Na8TiP4 in Fd-3m | r²SCAN | energy of formation -0.65 eV per atom
RhPd4Pt15 in P4/mmm | r²SCAN | net moment 0.31 μB per atom
Zr6C3ON2 in C2/m | r²SCAN (remark: metallic, and in good metals electrons carry most of the heat) | bulk over shear modulus 1.44 | longitudinal sound speed 8.13 km/s | transverse sound speed 4.88 km/s | mean sound speed 5.40 km/s | Debye temperature 691 K | minimum lattice thermal conductivity 1.8 W/(m K)
MoPt2Cu in Pmmm | r²SCAN | resistivity times mean free path along worst axis 19.2 ×10⁻¹⁶ Ω m²